| Compound | Symmetry | System | Functional | Remark | Result | measured |
|---|---|---|---|---|---|---|
| CuAl<sub>2</sub> (copper dialuminide) | I4/mmm, tetragonal | - | WC | - | density of states N(E) averaged over approximately E<sub>F</sub> ± 0.2 eV 0.345 states/eV per atom; mean Fermi velocity ⟨v<sub>F</sub>⟩ 11.52 10⁵ m/s | - |
| YGaP<sub>2</sub> | P3m1, trigonal | - | GGA-PBE | - | orientationally averaged effective hole mass (harmonic average) 1.685 m0 | - |
| AgCuMn<sub>2</sub>Sb<sub>2</sub> | P-4m2, tetragonal | -0.75% isotropic strain within the (001) plane | GGA-PBE | - | density of states N(E) averaged over approximately E<sub>F</sub> ± 0.2 eV 0.470 states/eV per atom; maximum atom-resolved spin moment 3.790 Bohr magnetons | - |
| FeMn2CSn | P4/mmm | +3% uniaxial strain along [100] | GGA-PBEsol | - | magnetization M 0.73 μB per atom | - |
| 4H-SiC | P63mc | started as P63mc | PBE+D3 | - | Θ<sub>D</sub> (elastic) 1153 K | Debye temperature 1300 K (4H, 300 K) |
| Pd<sub>2</sub>Pt<sub>3</sub> | I4/mmm, tetragonal | - | SevenNet-0 (machine-learned potential) | - | bulk elastic modulus 204 GPa | - |
| RbCaInP<sub>2</sub> | P-4m2, tetragonal | +2.4% isotropic strain within the (001) plane | GGA-PBEsol | - | length of lattice vector a 4.731 Å; length of lattice vector c 7.689 Å; ρ<sub>calc</sub> 2.917 g/cm^3; mean nearest-neighbour distance 2.880 Å; shortest P–neighbor distance in the first coordination shell 2.751 Å; longest P–X distance (X = first-shell neighbor) 2.751 Å | - |
| L12 NbZn<sub>3</sub> | - | - | GGA-PBEsol | - | bulk elastic modulus 139 GPa | - |
| GeSc2Te4 | - | sheet | r2SCAN meta-GGA | doubtful: it includes the strain energy of another functional's geometry | enthalpy of formation -0.96 eV per atom | - |
| SnSiO<sub>4</sub> | Cmmm, orthorhombic | uniaxial strain ε = -1.6% along [100] | PBE+D3 | - | volume 10.2 Å³ per atom | - |
| WMo<sub>3</sub>O<sub>12</sub> | - | freestanding sheet, uniaxial ΔL/L<sub>0</sub> = +1% along the in-plane direction orthogonal to a shortest lattice vector | PET-OMat-S (machine-learned potential) | - | strain energy E<sub>s</sub> 1.021 meV per atom; uniaxial stress as force per unit width (positive for tension) 1.849 N/m | - |
| Mg<sub>2</sub>ZnO<sub>3</sub> | P-3m1, trigonal | uniaxial strain ε = -3.6% along [0001] | GW (G0W0@PBE) | - | calculated E<sub>g</sub> 4.96 eV | - |
| PbZrO<sub>3</sub> (lead zirconate) | Amm2, orthorhombic | - | GGA-PBE | - | calculated E<sub>g</sub> 2.69 eV | - |
| MoReS<sub>2</sub>Te<sub>2</sub> | - | freestanding sheet | PBE+rVV10L | doubtful | workfunction 3.73 eV | - |
| ZnGeSi₂P₄ | #82 | - | MACE-MPA-0 (machine-learned potential) | doubtful: it relaxed to a cell whose proportions differ from the given one's by over 8% | elastic modulus C<sub>44</sub> 11.02 GPa | - |
| ZnGeN<sub>2</sub> (zinc germanium nitride) | P3m1, trigonal | - | PET-OMat-S+D3(BJ) (machine-learned potential) | - | minimum optical phonon frequency ω<sub>min</sub> at the Γ point (imaginary modes negative) 120.1 1/cm | - |
| GeSb<sub>2</sub>S<sub>4</sub> | I-4m2, tetragonal | - | GGA-PBEsol | - | ρ<sub>calc</sub> 4.703 g/cm^3; mean nearest-neighbour distance 2.678 Å; length of lattice vector a 5.414 Å; length of lattice vector c 10.71 Å; average S-site bond length (first coordination sphere) 2.699 Å | - |
| Al<sub>4</sub>As<sub>3</sub>Sb | Pmm2, orthorhombic | ε<sub>biax</sub> = -2.4% in the (100) plane, all other strains zero | GGA-PBE | doubtful | mean electronic dielectric constant ε<sub>∞</sub> 10.12 | - |
| AlTaO<sub>4</sub> (aluminum tantalate) | P-4m2, tetragonal | - | GGA-PBEsol | - | minimum optical phonon frequency ω<sub>min</sub> at the Γ point (imaginary modes negative) -59.78 1/cm; mean electronic dielectric constant ε<sub>∞</sub> 5.427 | - |
| Al (aluminum) | Cmcm, orthorhombic | - | EAM (force field) | doubtful: it relaxed to a cell whose proportions differ from the given one's by over 8% | energy relative to the face-centred cubic (fcc) structure 93.77 meV per atom | - |
| Gd<sub>2</sub>Ti<sub>6</sub>Fe<sub>8</sub>Ge<sub>3</sub> | R-3m, rhombohedral | - | PBE+U | - | enthalpy of formation -0.18 eV per atom | - |
| Pb<sub>7</sub>Ge<sub>3</sub>Sn<sub>4</sub> | R3m, rhombohedral | under an applied pressure of 1.5 GPa | r2SCAN meta-GGA | - | length of lattice vector a 4.569 Å; length of lattice vector c 79.96 Å; ρ<sub>calc</sub> 7.386 g/cm^3; mean nearest-neighbour distance 2.780 Å; average nearest-neighbor distance at the 4-coordinate Pb site 2.856 Å | - |
| AlBP2 | P-6m2 | - | PBE+D4 | without LO-TO splitting | ω<sub>max</sub>(Γ) 726 1/cm | - |
| corundum-type titanium(III) oxide | R-3c, rhombohedral | -0.5% isotropic strain within the (10-10) plane | GGA-PBEsol | - | strain energy E<sub>s</sub> 0.535 meV per atom; average in-plane normal stress (+ tensile, − compressive) -1.717 GPa | - |